Task: estimate the GGA-PBEsol result for RuNi8 (I4/mmm).
Answer: lowest zone-center optical phonon frequency (negative if imaginary) 173.0 1/cm

Q: What does HSE06 give for monoclinic Pd₅S₂ (C2/c)?
A: The electronic density of states near the Fermi level (within about 0.4 eV) is 0.384 states/eV per atom.

Task: estimate the MACE-MPA-0 (machine-learned potential) result for cubic Pb₃ZnSe₄ (Pm3̄m).
Answer: Debye temperature from elastic constants 186.3 K

Task: estimate the N12 result for orthorhombic Bi₂Zr₆SbO₆ (Fmmm).
Answer: electronic density of states near the Fermi level (within about 0.4 eV) 0.335 states/eV per atom

Task: estimate the r²SCAN result for substitutional Rh on the Ir site in tetragonal ZnIrMg₄ (I4/m) (1 in 10).
Answer: unit cell dimension a 6.462 angstrom, c lattice constant 10.99 angstrom, average distance from the dopant site to its 10 nearest neighbors 2.698 angstrom and relative change in volume per atom -0.033 %

Task: estimate the r²SCAN result for the (1 0 0) face of tetragonal AlIn₄PAs₄ (I4̄m2) (8.4 Å film).
Answer: calculated lowest direct band-gap energy E_dir 1.381 eV

Task: estimate the GGA-PBEsol result for the (1 0 0) face of orthorhombic Ge₂Te₂S (Cmc2₁) (7.7 Å film).
Answer: specific surface energy 0.29 J/m²

Task: estimate the r²SCAN+D3(BJ)+SOC result for monoclinic Sr₂BaTe₃ (C2/c).
Answer: formation energy from the elements -2.06 eV atom⁻¹

Q: What does GGA-PBEsol give for Rh substituting for Ti in C15 TiCo2 (Fd-3m) (1 in 8)?
A: The ΔE_sub is 0.45 eV.

Q: What does optB88-vdW give for orthorhombic Ga₂La (Cmmm) (under -2.4% of biaxial strain in the (11-20) plane)?
A: The electronic density of states near the Fermi level (within about 0.4 eV) is 0.601 states/eV per atom.

Task: estimate the SOGGA result for orthorhombic CuGeO₃ (Pmma) (remark: doubtful: it includes the strain energy of another functional's geometry).
Answer: formation energy from the elements -1.20 eV atom⁻¹

Q: What does r²SCAN+D3(BJ) give for a neutral S vacancy defect (site 4 of 4) in monoclinic VCsP₂S₇ (C2) (33-atom cell)?
A: The net spin magnetic moment per cell is 6 μ_B and the maximum site-projected spin moment is 1.802 μ_B.